Computed values

crystal & space group & method & result \\
\hline
Na$_2$TiSiS$_5$ & Cmc2$_1$, no. 36 & r²SCAN & Ti-site V$_{zz}$ 2.56 ×10²¹ V/m²; Ti quadrupolar asymmetry parameter η$_Q$ 0.66; magnitude of C$_Q$(Ti) 15.3 MHz; Ti NQR frequency ν$_{NQR}$ (highest line) 3.13 MHz; Si-site V$_{zz}$ -3.89 ×10²¹ V/m²; Si quadrupolar asymmetry parameter η$_Q$ 0.20 \\
LaBS$_3$ & P2$_1$/m, no. 11 & r²SCAN & La-site V$_{zz}$ 2.11 ×10²¹ V/m²; La quadrupolar asymmetry parameter η$_Q$ 0.65; magnitude of C$_Q$(La) 10.5 MHz; La NQR frequency ν$_{NQR}$ (highest line) 2.16 MHz; B-site V$_{zz}$ 2.45 ×10²¹ V/m²; B quadrupolar asymmetry parameter η$_Q$ 0.01 \\
WSb$_3$(PO$_4$)$_6$ & R3, no. 146 & r2SCAN+U & W-site V$_{zz}$ 1.57 ×10²¹ V/m²; W quadrupolar asymmetry parameter η$_Q$ 0.00 \\
Na$_2$NiS$_2$ (sodium nickel sulfide) & Cmc2$_1$, no. 36 & r²SCAN & Ni-site V$_{zz}$ -12.2 ×10²¹ V/m²; Ni quadrupolar asymmetry parameter η$_Q$ 0.01; magnitude of C$_Q$(Ni) 47.7 MHz; Ni NQR frequency ν$_{NQR}$ (highest line) 23.8 MHz \\
NaBaAsF$_6$ & P312, no. 149 & r²SCAN & Na-site V$_{zz}$ 0.47 ×10²¹ V/m²; Na quadrupolar asymmetry parameter η$_Q$ 0.00; magnitude of C$_Q$(Na) 1.19 MHz; Na NQR frequency ν$_{NQR}$ (highest line) 0.594 MHz; Ba-site V$_{zz}$ -3.87 ×10²¹ V/m²; Ba quadrupolar asymmetry parameter η$_Q$ 0.00 \\
Y$_3$Pt$_7$Ge$_2$ (yttrium platinum germanide) & Cmmm, no. 65 & r²SCAN & Ge-site V$_{zz}$ -5.13 ×10²¹ V/m²; Ge quadrupolar asymmetry parameter η$_Q$ 0.00; magnitude of C$_Q$(Ge) 24.3 MHz; Ge NQR frequency ν$_{NQR}$ (highest line) 4.05 MHz \\
Mg-Ni-Ir compound Mg$_8$NiIr$_2$ & C2/m, no. 12 & r²SCAN & Ni-site V$_{zz}$ 1.63 ×10²¹ V/m²; Ni quadrupolar asymmetry parameter η$_Q$ 0.43; magnitude of C$_Q$(Ni) 6.37 MHz; Ni NQR frequency ν$_{NQR}$ (highest line) 3.28 MHz \\
Ni-Ru-Rh compound Ni$_8$RuRh$_2$ & C2/m, no. 12 & r²SCAN & Ru-site V$_{zz}$ 1.12 ×10²¹ V/m²; Ru quadrupolar asymmetry parameter η$_Q$ 0.08; magnitude of C$_Q$(Ru) 12.4 MHz; Ru NQR frequency ν$_{NQR}$ (highest line) 3.72 MHz; Rh-site V$_{zz}$ 0.79 ×10²¹ V/m²; Rh quadrupolar asymmetry parameter η$_Q$ 0.70 \\